Calculations on an O atom (bonded to 1 In and 2 Ga; 2.97 Å from the defect) at an O vacancy holding one H (charge +1; as H on metal; the missing O was bonded to 2 Ga and 1 Zn; nearest metals Ga at 1.7 Å, Zn at 1.8 Å, Ga at 2.8 Å, Zn at 3.4 Å and Ga at 3.7 Å) in reduced-density amorphous InGaZnO₄ (ρ = 5.24 g cm⁻³) with HSE06 on r²SCAN geometries (remark: such values missed their lab check; a learned potential made the glass; the structure isn't a minimum in HSE06; includes a lasting rearrangement of the glass) yield an oxygen-17 quadrupolar coupling C_Q of 6.14 MHz.